{"compound": "W2TiVO8", "space_group": "Pmm2", "system": "neutral V interstitial, 24-atom cell", "method": "WC", "DOS within ~0.4 eV of E_F [states/eV per atom]": 0.567, "spin polarization ratio near the Fermi energy [%]": 28.32, "total spin moment per cell [μ_B]": 7.947, "maximum spin magnetic moment on a single atom [μ_B]": 2.559}
{"compound": "Cd3HgZn2Te6", "space_group": "P1", "system": "neutral Te vacancy (site 6 of 6), 36-atom cell", "method": "GW (G0W0 from r²SCAN)", "computed maximum bandgap in the neighbourhood of the Fermi energy [eV]": 1.904, "computed HOMO-LUMO energy gap ΔE_HL [eV]": 1.904}
{"compound": "triclinic Ta₃VO₁₀", "space_group": "P1", "method": "r²SCAN", "cell volume per atom [Å3/atom]": 11.6}
{"compound": "trigonal BaZnO₂", "space_group": "P3₁21", "method": "r²SCAN", "heat of formation [eV atom⁻¹]": -2.26}
{"compound": "Hf2TiNbN4", "space_group": "R3m", "system": "(11-20) surface, 7.8 Å film", "method": "MACE-MPA-0 (machine-learned potential)", "γ_surf [J/m²]": 2.26}
{"compound": "rhombohedral Pd₂Ni₂Zn₃", "space_group": "R3̄m", "system": "(101̄1)-oriented surface, 10.5 Å thick layer", "method": "TM", "remark": "doubtful: it includes the strain energy of another functional's geometry", "γ_surf [J/m²]": 2.00}
{"compound": "AuZn2Ga", "space_group": "P4/mmm", "system": "(110) surface, 4.9 Å film", "method": "DFT-LDA", "remark": "doubtful", "electron work function [eV]": 4.69}
{"compound": "D019 WCo3", "space_group": "P63/mmc", "system": "Nb substituting for W, 1 in 6", "method": "HSE12s", "remark": "doubtful: the cell isn't fully relaxed", "DOS within ~0.4 eV of E_F [states/eV per atom]": 0.399, "spin polarization ratio near the Fermi energy [%]": 1.31, "total spin moment per cell [μ_B]": 40.92, "maximum spin magnetic moment on a single atom [μ_B]": 2.535}
{"compound": "hexagonal BaSrRu₂O₆", "space_group": "P6₃/mmc", "method": "r²SCAN", "remark": "doubtful: the cell and its end members may not have kept one structure", "E_mix (ref. BaRuO₃ and SrRuO₃, both P63/mmc) [meV per atom]": 9.313}
{"compound": "YRh4NiGa2", "space_group": "P4/mmm", "system": "neutral Rh vacancy, 32-atom cell", "method": "r²SCAN", "average outward displacement of the defect's nearest neighbors [Å]": -0.021, "largest displacement magnitude among host-lattice atoms [Å]": 0.169}
{"compound": "monoclinic VSn₂PtSe₈", "space_group": "P2/m", "system": "point defect Bi_Se (next to 1 Pt and 2 Sn), substituted fraction x = 1/16", "method": "rVV10", "substitution energy [eV]": 0.62}
{"compound": "CoNiSi", "space_group": "Pnma", "system": "(110) surface, 7.3 Å film", "method": "HSE", "DOS within ~0.2 eV of E_F [states/eV per atom]": 0.169, "spin polarization ratio near the Fermi energy [%]": 61.07, "maximum spin magnetic moment on a single atom [μ_B]": 1.775}
{"compound": "2H-CuAlO₂", "space_group": "P6₃/mmc", "system": "point defect Rh_Cu, 25% Rh doping", "method": "PBEsol+DMFT", "max. long-lived d moment (PM state) [μ_B]": 0.076, "instantaneous d-shell moment (maximum over sites) [μ_B]": 1.158}
{"compound": "tetragonal ZrTaNi₂Ge₄", "space_group": "P4mm", "method": "optB88-vdW", "DOS within ~0.4 eV of E_F [states/eV per atom]": 0.619}
{"compound": "Hf4ZrC5", "space_group": "I4/mmm", "system": "neutral H interstitial, 50-atom cell, from the pure elements", "method": "r²SCAN+SOC", "remark": "doubtful: it includes the strain energy of another functional's geometry", "ΔE_f [eV]": 0.79}
{"compound": "MgZnVO4", "space_group": "Imma", "method": "PBEsol+DMFT", "max. long-lived d moment (PM state) [μ_B]": 0.987, "instantaneous d-shell moment (maximum over sites) [μ_B]": 1.543}
{"compound": "Pd3Zn2Al2", "space_group": "R-3m", "method": "MACE-MPA-0 (machine-learned potential)", "lowest Γ-point phonon frequency excluding acoustic modes (imaginary reported as negative) [cm^-1]": 67.26}
{"compound": "Ca3WO6", "space_group": "R-3", "system": "V substituting for W (site 1 of 2), 1 in 4", "method": "SCAN+rVV10", "remark": "doubtful: it includes the strain energy of another functional's geometry", "substitution energy [eV]": 2.19}
{"compound": "enargite Cu₃AsS₄", "system": "point defect In_Cu (site 2 of 2), substituted fraction x = 1/12", "method": "r²SCAN", "DOS within ~0.4 eV of E_F [states/eV per atom]": 0.335}
{"compound": "orthorhombic Sr₂Au₃Al", "space_group": "Pmm2", "method": "PET-OMAD-S (machine-learned potential)", "cell volume per atom [Å3/atom]": 24.7}
{"compound": "tetragonal Nb₈In", "space_group": "I4/mmm", "system": "(100)-oriented surface, 14.7 Å thick layer", "method": "PET-OMAD-S (machine-learned potential)", "γ_surf [J/m²]": 2.49}
{"compound": "cubic MgHfCu₄", "space_group": "F4̄3m", "system": "point defect Pt_Cu, substituted fraction x = 1/16", "method": "DFT-LDA", "remark": "doubtful: it includes the strain energy of another functional's geometry", "substitution energy [eV]": -1.35}
{"compound": "tetragonal Ca₂LaAlN", "space_group": "P4/mmm", "system": "neutral point defect La_Ca, 30-atom host supercell", "method": "HSE12", "DOS within ~0.4 eV of E_F [states/eV per atom]": 0.508}
{"compound": "cubic TiPdZn₂", "space_group": "F4̄3m", "method": "GGA-PBEsol", "bulk elastic modulus [GPa]": 146}
{"compound": "orthorhombic Ca₂Ni₄Al₃Ga", "space_group": "C222", "method": "MACE-MPA-0 (machine-learned potential)", "E_mix (ref. CaNi₂Ga₂ and CaNi₂Al₂, both I4/mmm) [meV per atom]": 1.110}
{"compound": "tetragonal Ti₄VPd₃", "space_group": "P4/mmm", "system": "(110)-oriented surface, 8.1 Å thick layer", "method": "DFT-LDA", "electron work function [eV]": 3.95}
{"compound": "Pt3Al", "space_group": "#221", "system": "substitutional Bi impurity at the Al site, 1 in 8", "method": "HSE", "DOS within ~0.4 eV of E_F [states/eV per atom]": 0.449}
{"compound": "Nb4CrSi3", "space_group": "I4/mcm", "method": "HSE", "DOS within ~0.4 eV of E_F [states/eV per atom]": 0.439}
{"compound": "6R-CaSi2", "space_group": "R-3m", "system": "neutral Ca vacancy, 24-atom cell", "method": "optB86b-vdW", "remark": "doubtful", "DOS within ~0.4 eV of E_F [states/eV per atom]": 0.196}
{"compound": "orthorhombic CoPd₅Cu₆Sn₄", "space_group": "Fmmm", "method": "GGA-PBEsol", "DOS within ~0.4 eV of E_F [states/eV per atom]": 0.509, "spin polarization ratio near the Fermi energy [%]": -16.41, "ω_max(Γ) of the simulation cell [cm^-1]": 227.0, "maximum spin magnetic moment on a single atom [μ_B]": 1.087, "E_mix (ref. Co₃Cu₃Sn₂ and Pd₃Cu₃Sn₂, both Pmmm) [meV per atom]": 13.38}
{"compound": "W2TiMoTe8", "space_group": "P1", "system": "neutral Te-on-W antisite, 24-atom cell", "method": "DFT-LDA", "DOS within ~0.4 eV of E_F [states/eV per atom]": 0.630}
{"compound": "tetragonal Zr₂Ni₂GaSb", "space_group": "I4̄2d", "method": "r²SCAN", "cell volume per atom [Å3/atom]": 18.0}